First-principles data

rev-vdW-DF2 gives free-standing h-BN monolayer with an I adatom (remark: the conduction band edge is a weakly bound state; such values missed their lab check) a donor ionization energy (+1/0) of 5.25 eV and a (0/-1) defect level below the bottom of the conduction band of 2.29 eV.